the (112) AcInGe surface (space group Imma) was studied in DFT-r2SCAN, where its surface energy equals 0.7 J/m2.